First-principles data

At the r2SCAN level, an O atom (bonded to 2 Ga and 1 Zn at 1.82 to 1.99 Å) in melt-quenched amorphous InGaZnO4 (quench rate 3 K/ps) (defect-free, melt-quenched sample 7) (remark: such values missed their lab check; a learned potential made the glass) shows a NQCC C_Q for ¹⁷O of 4.91 MHz and a η (EFG) of 0.17. According to LAK on r2SCAN geometries, an O atom (bonded to 1 In and 2 Ga at 1.83 to 2.12 Å) in amorphous In-Ga-Zn oxide (In:Ga:Zn = 2:1:1) (defect-free, quenched sample 2) (remark: such values missed their lab check; a learned potential made the glass) has a NQCC C_Q for ¹⁷O of 3.62 MHz. According to HSE06 on r2SCAN geometries, an O atom (bonded to 1 In and 2 Ga; 3.20 Å from the defect) at an O vacancy holding one H (charge +1; as H on metal; the missing O was bonded to 2 In and 1 Ga; nearest metals Ga at 1.7 Å, In at 2.1 Å, In at 3.3 Å, In at 3.5 Å and Ga at 3.6 Å) in amorphous phase of In-Ga-Zn-O with 2:3:1 cation stoichiometry (remark: such values missed their lab check; a learned potential made the glass) has a NQCC C_Q for ¹⁷O of 6.56 MHz. According to HSE06 on r2SCAN geometries, an O atom (bonded to 1 In and 3 Zn; 3.92 Å from the defect) at an O vacancy holding two H (charge +2; as one H on metal and a hydroxyl; the missing O was bonded to 4 Zn; nearest metals Zn at 2.0 Å, Zn at 2.3 Å, Zn at 2.3 Å, Zn at 2.3 Å and Zn at 3.5 Å) in amorphous phase of In-Ga-Zn-O with 1:1:4 cation stoichiometry (remark: such values missed their lab check; a learned potential made the glass; the sign means little, as η is near 1) has a NQCC C_Q for ¹⁷O of -3.53 MHz. At the r2SCAN level, an O atom (neighbours Ga at 1.95 Å (which has 4 O), Ga at 1.95 Å (3 O), Ga at 1.96 Å (5 O); 2.04 Å from the defect) at an O vacancy holding one H (charge -1; as H on metal; the missing O was bonded to 3 Ga; nearest metals Ga at 1.7 Å, Ga at 1.8 Å, Ga at 2.5 Å, Ga at 3.0 Å and Ga at 3.7 Å) in amorphous form of Ga2O3 (remark: such values missed their lab check; a learned potential made the glass; metals trap two of the electrons, and in HSE06 such forms are almost never as stable as charge +1) shows a NQCC C_Q for ¹⁷O of 6.30 MHz and a η (EFG) of 0.37. At the r2SCAN level, an O atom (bonded to 3 In and 1 Zn; 3.72 Å from the defect) at interstitial H (charge +1; as a hydroxyl; nearest metals Zn at 2.5 Å, In at 2.6 Å, In at 2.6 Å, Zn at 2.6 Å and Zn at 2.9 Å) in amorphous In-Zn mixed oxide with a molar In-to-Zn ratio of 1:1 (remark: such values missed their lab check; a learned potential made the glass; includes a lasting rearrangement of the glass) shows a NQCC C_Q for ¹⁷O of 2.18 MHz and a η (EFG) of 0.87. At the HSE06 on r2SCAN geometries level, an O atom (bonded to 1 In and 3 Zn; 3.30 Å from the defect) at an O vacancy holding one H (charge +1; as H on metal; the missing O was bonded to 1 In and 2 Zn; nearest metals Zn at 2.0 Å, Zn at 2.2 Å, In at 2.5 Å, Zn at 3.0 Å and In at 3.1 Å) in amorphous phase of In-Ga-Zn-O with 2:1:3 cation stoichiometry (remark: such values missed their lab check; a learned potential made the glass) shows a NQCC C_Q for ¹⁷O of -1.97 MHz. At the LAK on r2SCAN geometries level, an O atom (bonded to 3 Zn; 3.31 Å from the defect) at an O vacancy (charge +2; the missing O was bonded to 4 Zn; nearest metals Zn at 2.4 Å, Zn at 2.5 Å, Zn at 2.5 Å, Zn at 2.6 Å and Zn at 2.8 Å) in amorphous In-Zn oxide (In:Zn = 1:3) (remark: such values missed their lab check; a learned potential made the glass; the sign means little, as η is near 1) shows a NQCC C_Q for ¹⁷O of -4.22 MHz. According to LAK on r2SCAN geometries, an O atom (bonded to 2 In and 1 Ga; 3.63 Å from the defect) at an O vacancy (charge 0; the missing O was bonded to 3 In; nearest metals In at 1.5 Å, In at 2.1 Å, In at 2.5 Å, Zn at 2.8 Å and Zn at 3.3 Å) in amorphous In-Ga-Zn oxide (In:Ga:Zn = 4:2:3) (remark: such values missed their lab check; a learned potential made the glass) has a NQCC C_Q for ¹⁷O of 4.63 MHz. At the r2SCAN level, an O atom (bonded to 2 In and 2 Zn; 3.28 Å from the defect) at an O vacancy holding one H (charge +1; as H on metal; the missing O was bonded to 2 In and 2 Zn; nearest metals Zn at 1.7 Å, In at 2.5 Å, In at 2.7 Å, Zn at 2.8 Å and Ga at 3.1 Å) in amorphous phase of In-Ga-Zn-O with 5:1:3 cation stoichiometry (remark: such values missed their lab check; a learned potential made the glass; includes a lasting rearrangement of the glass) shows a NQCC C_Q for ¹⁷O of 3.22 MHz and a η (EFG) of 0.42. At the LAK on r2SCAN geometries level, an O atom (bonded to 3 In and 1 Zn at 2.07 to 2.19 Å) in amorphous In-Zn mixed oxide with a molar In-to-Zn ratio of 5:1 (defect-free, melt-quenched sample 2) (remark: such values missed their lab check; a learned potential made the glass) shows a NQCC C_Q for ¹⁷O of -3.43 MHz. At the LAK on r2SCAN geometries level, an O atom (bonded to 2 In and 1 Zn; 3.31 Å from the defect) at interstitial H (charge -1; as a hydroxyl; nearest metals Zn at 2.5 Å, In at 2.7 Å, Zn at 2.7 Å, In at 3.0 Å and Ga at 3.1 Å) in amorphous phase of In-Ga-Zn-O with 2:2:1 cation stoichiometry (remark: such values missed their lab check; a learned potential made the glass; metals trap two of the electrons, and in HSE06 such forms are almost never as stable as charge +1) shows a NQCC C_Q for ¹⁷O of 5.28 MHz. At the LAK on r2SCAN geometries level, an O atom (bonded to 1 In, 2 Ga and 1 Zn; 2.83 Å from the defect) at an O vacancy (charge 0; the missing O was bonded to 1 In, 1 Ga and 2 Zn; nearest metals Ga at 1.6 Å, In at 1.7 Å, Zn at 2.4 Å, Zn at 2.5 Å and Zn at 3.5 Å) in amorphous phase of In-Ga-Zn-O with 4:1:1 cation stoichiometry (remark: such values missed their lab check; a learned potential made the glass) shows a NQCC C_Q for ¹⁷O of 2.88 MHz. At the HSE06 on r2SCAN geometries level, an O atom (bonded to 4 In; 3.76 Å from the defect) at interstitial H (charge -1; as a hydroxyl; nearest metals In at 2.6 Å, Zn at 2.6 Å, In at 2.7 Å, In at 2.8 Å and Zn at 2.9 Å) in amorphous phase of In-Ga-Zn-O with 10:1:1 cation stoichiometry (remark: such values missed their lab check; a learned potential made the glass; it may ionize in a larger cell; metals trap two of the electrons, and in HSE06 such forms are almost never as stable as charge +1) shows a NQCC C_Q for ¹⁷O of 1.86 MHz. At the r2SCAN level, an O atom (neighbours Ga at 1.89 Å (which has 4 O), Ga at 1.90 Å (5 O), Ga at 1.99 Å (4 O); 3.97 Å from the defect) at an O vacancy holding one H (charge +1; as H on metal; the missing O was bonded to 2 Ga and 1 Zn; nearest metals Zn at 1.9 Å, Ga at 2.1 Å, Ga at 2.2 Å, Ga at 3.2 Å and Zn at 3.2 Å) in amorphous Ga-Zn mixed oxide with a molar Ga-to-Zn ratio of 1:1 (remark: such values missed their lab check; a learned potential made the glass) shows a NQCC C_Q for ¹⁷O of 4.67 MHz and a η (EFG) of 0.40. According to r2SCAN, an O atom (bonded to 2 In, 1 Ga and 1 Zn; 3.31 Å from the defect) at an O vacancy holding one H (charge +1; as H on metal; the missing O was bonded to 2 In and 2 Zn; nearest metals In at 2.1 Å, In at 2.3 Å, Zn at 2.5 Å, Zn at 3.1 Å and In at 3.7 Å) in amorphous phase of In-Ga-Zn-O with 2:1:2 cation stoichiometry (remark: such values missed their lab check; a learned potential made the glass) has a NQCC C_Q for ¹⁷O of -1.45 MHz and a η (EFG) of 0.73.